Calculated properties

rev-vdW-DF2 gives the band of the Si-O stretch of OH bonded to Si (one mode per cell) at the reacting site after the step O-H* + Ru(EtCp)(dmpd) → O-Ru(EtCp)* + Hdmpd (dmpd = 2,4-dimethylpentadienyl) on hydroxylated α-cristobalite SiO2(101) (single silanols, 4.9 OH/nm²) (1.6 nm² supercell) (remark: such values missed their lab check in r2SCAN+rVV10; the product may have lower forms) a harmonic wavenumber of 892 cm-1.